Within r²SCAN+rVV10, an S atom (in C6H13S; bonded to C, and to Zr of the surface; accepting an H bond from O) of reacted HexSH (split into C6H13S (on Zr) and H (on O)) on ZrO2(-111) (monoclinic, hydroxylated, bridging OH at 4.5 nm⁻²) (areal coverage of 0.75 per square nanometer) (remark: other products may be lower) is found to have a d(S–C) of 1.83 angstrom, an adsorbate–surface S–Zr bond length of 2.66 angstrom, a H-to-acceptor distance in the hydrogen bond received from oxygen of 1.95 angstrom and a Δz above the uppermost heavy atom of the adsorbate-free surface of 1.3 angstrom.
Within scalar-relativistic CCSD(T), a two-atom system of uncharged K and Pd in free space (lowest state found, impact parameter b = 0, vs. Ecm) (remark: not checked against measurements) is found to have a minimum interatomic separation R_min in a collision at 1 eV of 1.897 angstrom, a minimum interatomic separation R_min in a collision at 3 eV of 1.750 angstrom, a minimum interatomic separation R_min in a collision at 10 eV of 1.535 angstrom, a minimum interatomic separation R_min in a collision at 30 eV of 1.304 angstrom, a minimum interatomic separation R_min in a collision at 100 eV of 1.034 angstrom and a minimum interatomic separation R_min in a collision at 300 eV of 0.807 angstrom.
Within a mean-field microkinetic model on rev-vdW-DF2 (worse than guessing on published processes), Ir thermal ALD on Ir(211) with Ir(CH2CHCH2)3 as the precursor and NH3 as the co-reactant (doses: 10 Pa for 2 s then 100 Pa for 10 s, with 5 s purges) (remark: this model missed its lab check; every site acts as a step edge in the model; the precursor already loosens a ligand as it lands; the model has no sink for the precursor's carbon, so any that stays limits growth; by-products leave only because the model's crowding weakens their binding; unlimited, CVD-like growth from an endless supply of gas, with solid C favoured) is found to have a net growth per cycle (GPC) of Ir at 400 °C of 67 atoms/nm².
a two-atom system of uncharged Al and Ta in free space (most stable electronic state found, E = 0 for the dissociated atoms) was studied in scalar-relativistic Hartree-Fock (remark: not checked against measurements; lacks spin-orbit coupling, which matters here), where its pair potential V(r) at r = 0.9 Å equals 180.5 eV, its pair potential V(r) at r = 1 Å equals 118.8 eV, its pair potential V(r) at r = 1.1 Å equals 78.03 eV, its pair potential V(r) at r = 1.2 Å equals 51.66 eV, its pair potential V(r) at r = 1.3 Å equals 34.38 eV and its pair potential V(r) at r = 1.4 Å equals 23.33 eV.
3C-SiC (F-43m) with Ge on 3.12% of the C sites (1.5×10²¹ cm⁻³) (periodic array of neutral dopants, at the undoped r2SCAN lattice) was studied in r²SCAN (remark: not checked against measurements), where its mean Δa/a0 (free cell) equals 0.853 %, its Δa/a per unit doping concentration equals 5.65 Å³ and its calculated band gap change due to dopant-induced lattice strain alone equals 0.017 eV.
the gas-phase dissociative ionization e⁻ + ClNO2 → NO2⁺ + Cl + 2 e⁻ was studied in ωB97M-V//ωB97X-D3(BJ) (remark: not checked against measurements), where its thermochemical onset at 0 K equals 11.11 eV.
Within ωB97X-D3(BJ), gaseous ZnCl(NiPr2) (name: chloro(diisopropylamido)zinc) is found to have a charge on the Zn atom from Hirshfeld population analysis (HPA) of 0.50 e, a charge on the Cl atom from Hirshfeld population analysis (HPA) of -0.32 e and a Hirshfeld charge on the diisopropylamido ligand of -0.18 e.
the gas-phase reaction Ti(allyl)Cl3 → TiCl3 + allyl was studied in a collision-limit estimate on r²SCAN-D4//PBE0-D3(BJ) (remark: not checked against measurements), where its log10 of an upper bound on the high-pressure rate constant in s⁻¹ at 200 °C equals -0.9, its log10 of an upper bound on the high-pressure rate constant in s⁻¹ at 300 °C equals 2.5 and its log10 of an upper bound on the high-pressure rate constant in s⁻¹ at 400 °C equals 4.9.
An O atom (bonded to 2 In and 2 Zn; 2.96 Å from the defect) at interstitial H (charge +1; as a hydroxyl; nearest metals Zn at 2.4 Å, In at 2.8 Å, Zn at 2.8 Å, Zn at 2.8 Å and In at 2.9 Å) in amorphous In-Zn-O with In:Zn = 1:5 was studied in HSE06 on r²SCAN geometries (remark: such values missed their lab check; a learned potential made the glass; includes a lasting rearrangement of the glass), where its oxygen-17 quadrupolar coupling C_Q equals 1.27 MHz.
Within PBE0-D3(BJ)//ωB97X-D3(BJ), the gas-phase dissociative electron attachment e⁻ + Rh(EtCp)(cod) → Rh(cod) + EtCp⁻ (cod: 1,5-cyclooctadiene) (remark: not checked against measurements) is found to have a thermochemical onset at 0 K of 2.26 eV.
Within PBEsol, In_i diffusion in monoclinic HfO2 in P21/c (path: the lowest for long-range travel within one plane, charge +3) (remark: not checked against measurements) is found to have a migration energy ΔEm of 2.36 eV.
Ge in Fd-3m (in compression along [111], other stresses relaxed) was studied in r²SCAN, where its E_strain at 12% compressive strain equals 166.4 meV atom⁻¹, its E_strain at 14% compressive strain equals 225.2 meV atom⁻¹, its E_strain at 16% compressive strain equals 290.9 meV atom⁻¹, its E_strain at 17.4% compressive strain equals 339.9 meV atom⁻¹, its E_strain at 18% compressive strain equals 360.7 meV atom⁻¹ and its E_strain at 19% compressive strain equals 395.7 meV atom⁻¹.
Within ωB97M-V//ωB97X-D3(BJ), the gas-phase dissociative electron attachment e⁻ + SnHCl3 → SnHCl2⁻ + Cl (remark: not checked against measurements) is found to have a thermochemical onset at 0 K of 0.49 eV.
Within B2GP-PLYP-D3(BJ)//ωB97X-D3(BJ), the WO2⁺ + NH2 + 2e⁻ channel in electron ionization of gas-phase WO2(NH2) (remark: not checked against measurements) is found to have a thermochemical onset at 0 K of 13.24 eV.
an isolated pair of neutral B and Ga atoms (lowest electronic state found, head-on collision, by centre-of-mass energy) was studied in scalar-relativistic MP2 (remark: not checked against measurements), where its minimum interatomic separation R_min in a collision at 1000 eV equals 0.3323 angstrom and its minimum interatomic separation R_min in a collision at 3000 eV equals 0.2029 angstrom.
Within LAK on r²SCAN geometries, an O atom (bonded to 2 In and 1 Ga; 3.34 Å from the defect) at interstitial H (charge -1; as a hydroxyl; nearest metals Ga at 2.4 Å, Zn at 2.5 Å, Ga at 2.7 Å, In at 2.9 Å and Zn at 3.0 Å) in amorphous InGaZnO4 of low density (5.53 g/cm³) (remark: such values missed their lab check; a learned potential made the glass; metals trap two of the electrons, and in HSE06 such forms are almost never as stable as charge +1; includes a lasting rearrangement of the glass) is found to have an oxygen-17 quadrupolar coupling C_Q of 4.26 MHz.